Simulation summary

* rhombohedral Sb2Se2Te [R3m, no. 160]: r2SCAN+rVV10 calculated smallest direct gap 0.324 eV
* Bi4S3Te3, sheet: DFT-HSE06 calculated smallest direct gap 1.786 eV
* tungsten molybdenum sulfide (WMoS4), 2D form, +1.5% biaxial strain in its plane: DFT-HSE06 calculated smallest direct gap 2.212 eV
* monoclinic cadmium mercury zinc telluride (CdHgZn3Te5) [Cm, no. 8]: DFT-PBEsol calculated smallest direct gap 0.557 eV